[PBEsol] Mg3Pd4Al2 in P-3m1, (0001) surface, 8.4 Å film: E_surf = 0.9 J/m2